First-principles data

With r2SCAN shifted to the HSE06 gap, we obtain for the lanthanum silver tungsten oxide LaAgW2O8 (space group C2/m, monoclinic) an index of refraction along b at a wavelength of 589 nm of 2.13, a refractive index at 589 nm at 26° to the c axis of 2.14 and a n(589 nm) at 13° from the a axis of 2.19.

Calculations on the calcium platinum indium silicide Ca2Pt3InSi4 (space group P-4m2, tetragonal) with r2SCAN meta-GGA yield a mean atoms-in-molecules (AIM) charge on Ca of 1.42 e, a mean atoms-in-molecules (AIM) charge on Pt of -1.84 e, a mean atoms-in-molecules (AIM) charge on In of 0.39 e and a mean atoms-in-molecules (AIM) charge on Si of 0.57 e.

Calculations on the calcium cobalt rhodium silicide CaCoRhSi2 (space group I-4m2, tetragonal) with r2SCAN meta-GGA yield a 3d-projected electron count per Co site in the occupied bands of 8.0, a barycentre of the filled part of the Co 3d band referenced to the Fermi energy of -1.81 eV, a 4d-projected electron count per Rh site in the occupied bands of 8.5, a barycentre of the filled part of the Rh 4d band referenced to the Fermi energy of -3.55 eV, a 3p-projected electron count per Si site in the occupied bands of 3.1 and a barycentre of the filled part of the Si 3p band referenced to the Fermi energy of -3.60 eV.

Calculations on P (space group P2/m, monoclinic) with r2SCAN+rVV10 yield a hull distance of 14 meV per atom, an E_coh of 3.54 eV/atom and a ρ_calc of 2.55 g/cm^3. Experiment gives P (phase not stated) a cohesive energy of 79.2 kcal/mol (298 K). Experiment gives P (white, I-43m) a density of 1.823 g/cm³ (298 K).